First-principles data

Task: estimate the r2SCAN on r2SCAN+rVV10 geometries result for intact adsorbed InMe3 on clean monoclinic HfO2(001) surface (surface coverage 0.95 nm⁻²) (remark: the surface is metastable, as it has a lower form).
Answer: vacuum-level shift upon adsorption (vs. the adsorbate-free surface) -0.65 eV